Simulation summary

| Formula | System | Theory | Remark | Result |
|---|---|---|---|---|
| MoHCp adsorbed on Si-terminated hexagonal MoSi2(10-11) | - | RPBE//rev-vdW-DF2 | the same calculation in rev-vdW-DF2 missed its lab check | ΔEf (vs. Mo(s), CH4(g), H2(g)) 5.15 eV |
| Rh(CH3C(O)CHC(CH2)O)(C2H4)2 adsorbed on Rh(111) precovered with 23.5 B per nm² | A = 1.57 nm² | optB88-vdW//rev-vdW-DF2 | the same calculation in rev-vdW-DF2 missed its lab check on clean surfaces; the surface itself rearranges; the layer rearranges into a lower form than its reference; the search may have missed a lower arrangement of the layer | reaction energy to form it from solid rhodium and gaseous CH4, H2O and H2 6.34 eV |
| an O vacancy near the interface of orthorhombic Hf0.5Zr0.5O2(100) on amorphous SiO2 | 4.6 Å into the amorphous SiO2 from interface 2, at a site bonded to 2 Si, Fermi level at the VBM of orthorhombic Hf0.5Zr0.5O2, against O2 molecules | DFT (r2SCAN) | one site in one model; not converged with the cell's size; not checked against measurements | formation energy (q = +2) 2.74 eV |
| amorphous InGaZnO4 containing an O_i defect | Fermi level at the CBM, chemical potential set by ½O2, site forming a peroxide-type O–O dimer in the 0 charge state, one atom with bond lengths of 1.94 Å to Zn and 2.19 Å to In, the other 2.16, 2.20 and 2.30 Å to In | hybrid DFT (HSE06) | a learned potential made the glass; not checked against measurements, and a related check on crystals missed; a single hole may be bound too weakly; one site in one model | defect formation energy, q = -1 0.31 eV |
| vacant O site near the boundary between non-crystalline Al2O3 and non-crystalline In3GaZn2O8 | a-Al2O3 side, 3.2 Å from interface 2, site with 3 Al nearest neighbors, Fermi level at the valence band maximum of a-In3GaZn2O8, O2 molecule reference | HISS | one site in one model; a nearby site is lower; a lower state of another sort isn't counted; not converged with the cell's size; a lower structure may be missing; not checked against measurements | formation energy (q = +2) -1.31 eV |
| NH2 on Ru(0001) with 7.9 preadsorbed O atoms per nm² | A = 1.02 nm² | RPBE//rev-vdW-DF2 | the same calculation in rev-vdW-DF2 missed its lab check on clean surfaces | reaction energy of formation from gaseous NH3 and gaseous H2 0.13 eV; change in adsorption energy relative to the clean surface (positive = weaker binding) 0.31 eV |
| Al self-adatom on fcc Al(210) | bulk-truncated surface | DFT (PBEsol) | not checked against measurements; this ideal face wouldn't be stable in equilibrium | formation energy relative to the bulk 0.00 eV |
| an O vacancy near the interface of Al2O3 on Al0.25Ga0.75N(0001) | 4.8 Å into the amorphous Al2O3 from interface 1, the Ga face, (0001), of Al0.25Ga0.75N against Al2O3, at a site bonded to 3 Al, Fermi level at the VBM of Al0.25Ga0.75N, against O2 molecules | DFT (r2SCAN) | one site in one model; not checked against measurements | formation energy (q = +1) 4.65 eV; formation energy (q = 0) 6.70 eV |
| SiOC(CH3)(CHC(CH3)(O)) adsorbed on the Co (0001) facet | - | RPBE//rev-vdW-DF2 | the same calculation in rev-vdW-DF2 missed its lab check; some starts fell apart, so it may be short-lived | formation energy ΔEf with respect to gaseous CH4, H2O, SiH4 and H2 6.20 eV |
| interstitial O in amorphous In-Zn oxide (In:Zn = 1:3) | at a site where it rests at charge 0 as a peroxide ion, with O bonded to Zn at 2.00 Å, Zn at 2.08 Å, Zn at 2.22 Å, and O bonded to Zn at 2.04 Å, In at 2.13 Å, Zn at 2.13 Å, Fermi level at the conduction band minimum, against ½O2 | HSE06 (relaxed in HSE06) | a learned potential made the glass; not checked against measurements, and a related check on crystals missed; one site in one model | defect formation energy, q = 0 1.00 eV; defect formation energy, q = -2 -0.19 eV |
| Ti(NH)Cl on the mixed nitrogen/titanium-terminated TiN (100) surface | - | r²SCAN+rVV10//rev-vdW-DF2 | the same calculation in rev-vdW-DF2 missed its lab check | reaction energy to form it from solid titanium and gaseous HCl, NH3 and H2 -2.72 eV |
| C vacancy near the interface of SiO2 on 4H-SiC(11-20) | 3.8 Å into the 4H-SiC from interface 2, at a site bonded to 4 Si, Fermi level at the VBM of 4H-SiC, against graphite | hybrid DFT (HSE06) | one site in one model; the carrier is trapped on other atoms nearby; not checked against measurements | formation energy (q = -2) 9.64 eV |